| Formula | Symmetry | System | Theory | Result |
|---|---|---|---|---|
| GeHgI2 | R3m | - | r2SCAN+rVV10 | mean atomic volume 35.8 Å3/atom |
| Cl6MnSrTl2 | R-3 | - | r2SCAN+U+rVV10 | largest spin magnetic moment in an atom-centered sphere 4.49 Bohr magnetons |
| LaP2Pt7Sb2 | I4/mmm | - | DFT-r2SCAN | ħω_p 3.91 eV; √⟨v_F²⟩ 5.89 ×10⁵ m/s; ρ0 × λ 20.6 ×10⁻¹⁶ Ω m²; plasma frequency along the direction where it is lowest 3.39 eV; maximum Drude plasma frequency 4.14 eV; resistivity–mean free path product along the best axis 18.2 ×10⁻¹⁶ Ω m² |
| GaS2TeY4 | P2/m | - | DFT-r2SCAN | bulk modulus K 74 GPa |
| C31H32BrN3O3 | P1 | - | r2SCAN+rVV10 | n(N 2p) per atom summed over filled states 3.5; normalized first moment of the occupied N 2p projected density of states about the VBM -4.03 eV; n(Br 4p) per atom summed over filled states 5.0; normalized first moment of the occupied Br 4p projected density of states about the VBM -2.48 eV |
| BiIn8Mg2 | P4/mmm | - | DFT-r2SCAN | absolute value of eQV_zz/h at the bismuth nucleus 272 MHz; max. NQR freq. (Bi) 45.3 MHz |
| C12H14N6Ni | P-1 | - | r2SCAN + SOC | VB spin splitting 0.00 meV; valence-band spin-splitting coefficient α 0.00 eV Å; energy separation of the spin-split conduction bands 0.00 meV; spin-splitting parameter α of the conduction band 0.00 eV Å |
| Pt9SnTi2 | P4/mmm | - | DFT-r2SCAN | n(Sn 5p) per atom summed over filled states 2.6; Sn 5p-band center vs. EF (occupied states) -5.49 eV |
| AuF3 | R-3c | - | DFT-r2SCAN | magnetization M 0.00 μB/atom |
| I3Np | Cmcm | 237Np Mössbauer spectrum | r2SCAN+rVV10 | neptunium isomer shift referenced to NpAl2 31 mm/s |
| Ni2RuS4 | Imma | - | DFT-r2SCAN | electric field gradient Vzz at Ru -8.09 ×10²¹ V/m²; Ru quadrupolar asymmetry parameter ηQ 0.45; absolute value of eQV_zz/h at the ruthenium nucleus 90.0 MHz; max. NQR freq. (Ru) 26.0 MHz |
| CaGaIrSn | Amm2 | - | DFT-r2SCAN | first-neighbor distance r(Ir–Ga) 2.61 Å; first-neighbor distance r(Ir–Sn) 2.68 Å; first-neighbor distance r(Ca–Ir) 2.86 Å |
| HLaO2 | P21/m | - | DFT-r2SCAN | mean atomic volume 13.4 Å3/atom |
| As2SbSe3Y6 | C2/m | - | r2SCAN+rVV10 | volume-normalized absorption cross section of a small nanosphere in water (400–700 nm) 10 μm²/μm³; volume-normalized absorption cross section of a small nanosphere in water (700–1350 nm) 24 μm²/μm³ |
| Mg2Na5Tl4 | P2/m | - | DFT-r2SCAN | DOS at the Fermi level (SOC included) 0.37 per eV per atom |
| BiF6NaRb | P-31c | - | DFT-r2SCAN | electric field gradient Vzz at Rb -1.25 ×10²¹ V/m²; Rb quadrupolar asymmetry parameter ηQ 0.00; absolute value of eQV_zz/h at the rubidium nucleus 4.05 MHz; max. NQR freq. (Rb) 2.02 MHz; electric field gradient Vzz at Na 0.36 ×10²¹ V/m²; Na quadrupolar asymmetry parameter ηQ 0.00 |
| Ga2La8Rh | C2/m | - | DFT-r2SCAN | PDOS(EF) of lanthanum 5d orbitals per eV per atom of La 0.84; PDOS(EF) of lanthanum 4f orbitals per eV per atom of La 0.10; PDOS(EF) of rhodium 4d orbitals per eV per atom of Rh 0.40; PDOS(EF) of gallium 4s orbitals per eV per atom of Ga 0.020; PDOS(EF) of gallium 4p orbitals per eV per atom of Ga 0.21 |
| NbRhGa | P-6m2 | - | DFT-r2SCAN | real part of the relative permittivity at 633 nm 12; optical dielectric constant (imaginary part, 633 nm) 32 |
| As2FeRuSr | I-4m2 | - | DFT-r2SCAN | absolute value of eQV_zz/h at the arsenic nucleus 14.6 MHz; max. NQR freq. (As) 7.30 MHz |
| Cs2Po2Pt | Immm | - | DFT-HSE06 | theoretical smallest valence-to-conduction band separation at the same k-point 1.97 eV; theoretical fundamental gap including spin–orbit effects 0.69 eV; theoretical Eg^dir (with SOC) 1.50 eV |
| Ca4In3 | R-3m | - | DFT-r2SCAN | theoretical band gap Eg 0.00 eV |
| AgNaS4Y2 | Imma | - | DFT-r2SCAN | effective mass of electrons 0.66 m₀ |
| Ca2ScAu2 | P4/mbm | - | DFT-r2SCAN | DOS at the Fermi level (SOC included) 0.63 per eV per atom |
| TlCuZrTeS2 | Cmcm | - | r2SCAN+rVV10 | n(Tl 6s) per atom summed over filled states 1.9; Tl 6s-band center vs. EF (occupied states) -5.68 eV; n(Tl 6p) per atom summed over filled states 0.9; n(Cu 3d) per atom summed over filled states 9.7; Cu 3d-band center vs. EF (occupied states) -3.31 eV; n(Zr 4d) per atom summed over filled states 2.7 |
| Sc2NbZn6 | P6/mmm | - | DFT-r2SCAN | second-order elastic constant C11 219 GPa; second-order elastic constant C12 54.7 GPa; second-order elastic constant C13 62.4 GPa; second-order elastic constant C33 155 GPa; second-order elastic constant C44 69.7 GPa |
| C2Nb4SbZn | P-6m2 | - | DFT-r2SCAN | mean Bader atomic volume of niobium 13.8 Å³; mean Bader atomic volume of zinc 19.7 Å³; mean Bader atomic volume of carbon 11.7 Å³; mean Bader atomic volume of antimony 23.4 Å³ |
| AtCa2N | P63/mmc | - | r2SCAN shifted to the HSE06 gap + SOC | theoretical absorption onset relative to the band gap 1.15 eV; direct absorption onset at α = 10 μm⁻¹ 3.26 eV; direct optical absorption coefficient α at λ = 589 nm 0.62 per μm; limiting efficiency of a 0.5-micrometre-thick solar cell based on the direct absorption spectrum 14.3 % |
| LiAlAs2O7 | C2 | - | GW (G₀W₀@r2SCAN) | theoretical band gap Eg 6.95 eV |
| Al3Ba3In2 | P63/mmc | - | DFT-r2SCAN | unscreened Drude plasma energy 2.43 eV; smallest eigenvalue of the unscreened plasma frequency tensor 2.31 eV; lowest plasmon frequency 10.20 eV; solar absorptance of an opaque sample 46 %; luminous transmittance of a 10 nm thick film 26 %; spectral width of the hyperbolic regime 0.00 eV |
| AtCa2KO6 | R3 | - | DFT-r2SCAN | energy offset between the first and second valence bands 0.03 eV |
| PdSnAs2 | C2/m | - | DFT-r2SCAN | mean Bader atomic volume of palladium 19.9 Å³; mean Bader atomic volume of tin 21.1 Å³; mean Bader atomic volume of arsenic 21.0 Å³ |
| Ag8Al3La3 | C2/m | - | DFT-r2SCAN | ΔEf -0.31 eV per atom |